First-principles data

optB88-vdW gives monoclinic VW2S4 (#12) a density of electronic states g(E) within roughly 0.2 eV on either side of the Fermi level of 0.503 states/eV per atom, an electron spin polarization in an energy window around E_F of 4.69 % and a largest local magnetic moment (spin contribution) of 2.030 Bohr magnetons.

LDA predicts that cubic Cu3GeN (#221) has a density of electronic states g(E) within roughly 0.2 eV on either side of the Fermi level of 0.448 states/eV per atom.